Calculations on Pt3ZnO6 (Cmmm) (+0.5% uniaxial strain along [100]) with r²SCAN yield a distance from oxygen to the furthest atom in its first coordination sphere of 2.176 Å and a mean ε$_{trans}$ of -0.147 %.
With GGA-PBEsol, we obtain for AlO$_4$Ta (Cmmm) (under an applied pressure of 3 GPa) a distance from oxygen to the furthest atom in its first coordination sphere of 1.981 Å and a volume change of -1.295 %.
Calculations on AlGa$_2$LuO$_6$ (Cm) ((001) in-plane biaxial strain of +1.5%) with GGA-PBE yield a distance from oxygen to the furthest atom in its first coordination sphere of 2.257 Å and a lattice strain perpendicular to the (001) planes of -0.795 %.
With GGA-PBEsol, we obtain for GeO$_8$SiSn$_2$ (Cmm2) (-3% [001] uniaxial strain) a distance from oxygen to the furthest atom in its first coordination sphere of 2.038 Å and a mean ε$_{trans}$ of 1.082 %.
With GGA-PBEsol, we obtain for HfO$_5$W (Pm) ((001) in-plane biaxial strain of -1%) a distance from oxygen to the furthest atom in its first coordination sphere of 2.128 Å and a lattice strain perpendicular to the (001) planes of 0.447 %.
With GGA-PBEsol, we obtain for MoO$_9$W$_2$ (Cmmm) (+2% [010] uniaxial strain) a distance from oxygen to the furthest atom in its first coordination sphere of 1.927 Å and a mean ε$_{trans}$ of -0.254 %.
Calculations on MgO$_2$Pb (Amm2) ((010) in-plane biaxial strain of -1.5%) with GGA-PBEsol yield a distance from oxygen to the furthest atom in its first coordination sphere of 2.181 Å and a lattice strain perpendicular to the (010) planes of 0.350 %.
Calculations on BiFeO$_8$Ta$_2$ (Cm) (+1% [010] uniaxial strain) with GGA-PBEsol yield a distance from oxygen to the furthest atom in its first coordination sphere of 2.442 Å and a mean ε$_{trans}$ of -0.291 %.
With GGA-PBE, we obtain for NbO$_5$Ta (P2$_1$/m) (+1.2% [010] uniaxial strain) a distance from oxygen to the furthest atom in its first coordination sphere of 2.174 Å and a mean ε$_{trans}$ of -0.112 %.
With r²SCAN, we obtain for NbO$_{10}$Ta$_2$V (Pm) (under an applied pressure of 4.5 GPa) a distance from oxygen to the furthest atom in its first coordination sphere of 2.198 Å and a volume change of -2.340 %.
With GGA-PBE, we obtain for RbTlBi2O4 (C2) (+2% uniaxial strain along [100], other dimensions held) (remark: doubtful) a distance from oxygen to the furthest atom in its first coordination sphere of 2.314 Å.
With r²SCAN, we obtain for Ca$_2$Cr$_2$O$_5$ (Pbam) ((001) in-plane biaxial strain of -2%) (remark: not the ground state) a distance from oxygen to the furthest atom in its first coordination sphere of 1.989 Å and a lattice strain perpendicular to the (001) planes of 1.470 %.
With GGA-PBEsol, we obtain for HfO$_8$Ti$_3$ (Immm) ((001) in-plane biaxial strain of +2.25%) a distance from oxygen to the furthest atom in its first coordination sphere of 2.091 Å and a lattice strain perpendicular to the (001) planes of -0.751 %.
Calculations on BaSrTi2O6 (Cm) (+1.5% biaxial strain in the (001) plane) with GGA-PBEsol yield a distance from oxygen to the furthest atom in its first coordination sphere of 2.136 Å and a lattice strain perpendicular to the (001) planes of -1.258 %.
Calculations on Na$_4$O$_5$Te (P$\bar{1}$) (under an applied pressure of 12 GPa) with GGA-PBE yield a distance from oxygen to the furthest atom in its first coordination sphere of 2.079 Å and a volume change of -13.70 %.
Calculations on GeSiO4 (C2) (-1.2% uniaxial strain along [100]) with GGA-PBE yield a distance from oxygen to the furthest atom in its first coordination sphere of 1.769 Å and a mean ε$_{trans}$ of 0.212 %.
Calculations on Nb$_3$O$_8$W (C2/m) ((001) in-plane biaxial strain of -2.25%) with r²SCAN yield a distance from oxygen to the furthest atom in its first coordination sphere of 2.084 Å and a lattice strain perpendicular to the (001) planes of 2.511 %.
With GGA-PBEsol, we obtain for SrMnCO$_2$ (Pmmm, no. 47) (ε_[100] = +2%, uniaxial) a distance from oxygen to the furthest atom in its first coordination sphere of 1.968 Å and a mean ε$_{trans}$ of -0.413 %.
Calculations on GeO$_3$Pb (Cm) (+2% [100] uniaxial strain) with DFT-LDA yield a distance from oxygen to the furthest atom in its first coordination sphere of 2.160 Å and a mean ε$_{trans}$ of -0.162 %.
Calculations on SnGeO4 (P2/c) (-1.2% biaxial strain in the (100) plane) with r²SCAN yield a distance from oxygen to the furthest atom in its first coordination sphere of 2.125 Å and a lattice strain perpendicular to the (100) planes of 1.182 %.
With GGA-PBEsol, we obtain for ZnSiO3 (Imm2) (-1.2% biaxial strain in the (100) plane) a distance from oxygen to the furthest atom in its first coordination sphere of 2.021 Å and a lattice strain perpendicular to the (100) planes of 0.636 %.
Calculations on K3TaNb2O9 (Cm) (+3% biaxial strain in the (001) plane) with GGA-PBEsol yield a distance from oxygen to the furthest atom in its first coordination sphere of 2.270 Å and a lattice strain perpendicular to the (001) planes of -2.055 %.
Calculations on MgO$_4$Zn$_3$ (Pmm2) ((001) in-plane biaxial strain of +0.75%) with GGA-PBE yield a distance from oxygen to the furthest atom in its first coordination sphere of 2.014 Å and a lattice strain perpendicular to the (001) planes of -1.129 %.
Calculations on AlGa$_3$O$_6$ (Cm) (+1.6% [010] uniaxial strain) with GGA-PBE yield a distance from oxygen to the furthest atom in its first coordination sphere of 2.119 Å and a mean ε$_{trans}$ of -0.392 %.
With GGA-PBEsol, we obtain for clinoenstatite (MgO$_3$Si) (P2$_1$/c) (+1.2% [100] uniaxial strain) a distance from oxygen to the furthest atom in its first coordination sphere of 1.692 Å and a mean ε$_{trans}$ of -0.383 %.
Calculations on O$_5$TiW (Pmn2$_1$) (-2% [010] uniaxial strain) with GGA-PBE yield a distance from oxygen to the furthest atom in its first coordination sphere of 2.012 Å and a mean ε$_{trans}$ of 0.342 %.
With GGA-PBEsol, we obtain for sinoite (N$_2$OSi$_2$) a distance from oxygen to the furthest atom in its first coordination sphere of 1.633 Å.
With GGA-PBE, we obtain for NaCo5O3F5 (Cm) (-3% uniaxial strain along [010]) (remark: not the ground state) a distance from oxygen to the furthest atom in its first coordination sphere of 2.028 Å and a mean ε$_{trans}$ of 0.879 %.
Calculations on AgCuO$_4$ (Imma) (+2% [010] uniaxial strain) with GGA-PBE yield a distance from oxygen to the furthest atom in its first coordination sphere of 2.080 Å and a mean ε$_{trans}$ of -0.419 %.
Calculations on N$_2$O$_3$Ti$_3$ (Cmc2$_1$) with GGA-PBE yield a distance from oxygen to the furthest atom in its first coordination sphere of 2.199 Å.
With GGA-PBEsol, we obtain for andalusite (Al$_2$O$_5$Si) (+1.5% [001] uniaxial strain) a distance from oxygen to the furthest atom in its first coordination sphere of 1.846 Å and a mean ε$_{trans}$ of -0.448 %.
Calculations on La$_3$NbO$_7$ (Cmcm) (+1.2% [100] uniaxial strain) with r²SCAN yield a distance from oxygen to the furthest atom in its first coordination sphere of 2.440 Å and a mean ε$_{trans}$ of -0.475 %.